Computed values

formula	symmetry	functional	lowest zone-center optical phonon frequency (negative if imaginary) [1/cm]
Co2Ni3	I4/mmm	EAM (force field)	114.7
intermetallic LaPdAuSn$_2$	P2$_1$/m	PET-OMat-S (machine-learned potential)	34.46
intermetallic Ru$_2$PtGa$_3$	P4/mmm	PET-OMAD-S (machine-learned potential)	66.33
intermetallic Ti$_6$MoCu	I4/mmm	GGA-PBEsol	140.6
W$_2$Fe$_3$P (tungsten iron phosphide)	P6$_3$/mmc	SevenNet-0 (machine-learned potential)	-76.47
BaAg$_2$GaGe (barium silver gallium germanide)	P4/nmm	GGA-PBEsol	40.38
Ca3Ni2Ga3	C2/m	MACE-MPA-0 (machine-learned potential)	28.80
CaRu2O6	P-31m	MACE-MPA-0 (machine-learned potential)	104.0